Q: What does r2SCAN+U+rVV10 give for AgCl4Mo in C2/c?
A: The electron affinity (EA) of a single layer is 3.69 eV, the layer thickness between outermost atomic planes is 2.89 angstrom, the interlayer d-spacing of the bulk is 5.79 angstrom and the shortest interlayer contact distance d_min is 3.45 angstrom.

Task: estimate the r2SCAN+rVV10 result for C16H12N2O5Pb in C2/c.
Answer: electron affinity (EA) of a single layer 2.17 eV, layer thickness between outermost atomic planes 14.59 angstrom, interlayer d-spacing of the bulk 9.79 angstrom and shortest interlayer contact distance d_min 2.33 angstrom

Q: What does r2SCAN+rVV10 give for Br8Mg3Pb in R-3m?
A: The electron affinity (EA) of a single layer is 2.89 eV, the layer thickness between outermost atomic planes is 3.10 angstrom, the layer strain upon isolation from the bulk is -0.2 %, the interlayer d-spacing of the bulk is 6.27 angstrom and the shortest interlayer contact distance d_min is 3.83 angstrom.

Q: What does r2SCAN+rVV10 give for IO3ScSr2 in P4/nmm?
A: The electron affinity (EA) of a single layer is 2.43 eV, the layer thickness between outermost atomic planes is 13.05 angstrom, the layer strain upon isolation from the bulk is 0.0 %, the interlayer d-spacing of the bulk is 16.13 angstrom and the shortest interlayer contact distance d_min is 4.25 angstrom.

Task: estimate the r2SCAN+rVV10 result for C20H16N4O16Yb2 in P-1.
Answer: electron affinity (EA) of a single layer 4.68 eV, layer thickness between outermost atomic planes 17.60 angstrom, interlayer d-spacing of the bulk 11.59 angstrom and shortest interlayer contact distance d_min 1.68 angstrom

Task: estimate the r2SCAN+rVV10 result for AuF6Rh in C2/m.
Answer: electron affinity (EA) of a single layer 7.88 eV, layer thickness between outermost atomic planes 2.49 angstrom, interlayer d-spacing of the bulk 3.92 angstrom and shortest interlayer contact distance d_min 2.70 angstrom

Q: What does r2SCAN+rVV10 give for InGeS3 in P-31m?
A: The electron affinity (EA) of a single layer is 4.42 eV, the layer thickness between outermost atomic planes is 3.38 angstrom, the layer strain upon isolation from the bulk is 0.0 %, the interlayer d-spacing of the bulk is 6.55 angstrom and the shortest interlayer contact distance d_min is 3.73 angstrom.

Q: What does r2SCAN+rVV10 give for antimony(III) oxide fluoride (SbOF) in Pnma?
A: The electron affinity (EA) of a single layer is 3.15 eV, the layer thickness between outermost atomic planes is 4.00 angstrom, the interlayer d-spacing of the bulk is 6.03 angstrom and the shortest interlayer contact distance d_min is 2.75 angstrom.